Computed values

Compound  Case  Theory  Remark  Result
bond-breaking step MoOF4* → MoF4* + O* on oxygen-precovered molybdenum (110), 10.7 O nm⁻²  supercell area of 1.12 nm²  optB88-vdW//rev-vdW-DF2  the same calculation in rev-vdW-DF2 missed its lab check on clean surfaces' barriers; the layer rearranges into a higher form than its reference, and a lower one may exist; an adsorbed state may be short-lived; the layer has a lower arrangement that the search missed  activation barrier from the adsorbed reactant 0.81 eV
surface reaction cyclo[C(CH2O)CHCHCHCH](ads) → cyclo[C(CH2)CHCHCHCH](ads) + O(ads) on Rh(100)  -  rev-vdW-DF2  this method missed its lab check  activation barrier from the adsorbed reactant 0.97 eV
the reaction AlH(N(CH3)2)2* → AlH(N(CH3)2)* + N(CH3)2* on Al/Cu-terminated θ-CuAl2(101)  -  r2SCAN+rVV10//rev-vdW-DF2  the same calculation in rev-vdW-DF2 missed its lab check  activation barrier from the adsorbed reactant 0.54 eV; energy of the transition state relative to the gas-phase reactant -2.16 eV
surface reaction CH3CH2I* → CH3CHI* + H* on the (111) face of iridium at an initial methylcyclopentadienyl (MeCp) coverage of 1.9 nm⁻²  supercell area of 1.61 nm²  rev-vdW-DF2  this method missed its lab check on clean surfaces' barriers; the barrier may be too high, as the path starts above the reactants' lowest state  activation barrier from the adsorbed reactant 1.05 eV; reverse activation barrier from the separately adsorbed products 1.21 eV
reaction Ru(cymene)(tmm)* → Ru(cymene)* + tmm* on Ru(0001) precovered with 1.9 tmm per nm²  1.59 nm² cell, cymene: p-cymene, tmm: trimethylenemethane  RPBE//rev-vdW-DF2  only an estimate, as no saddle converged; the reactant is unbound in this method, so this means little  activation barrier from the adsorbed reactant 3.25 eV
reaction Ru(dmbd)(CO)* → Ru(dmbd)* + CO* on Al/Ru-terminated RuAl(110)  dmbd: 2,3-dimethylbutadiene  r2SCAN+rVV10//rev-vdW-DF2  the same calculation in rev-vdW-DF2 missed its lab check; the slab's lower magnetic state isn't used  activation barrier from the adsorbed reactant 0.42 eV